First-principles data

chalcopyrite BeSiN2
functional: HSE06
computed band gap: 4.9 eV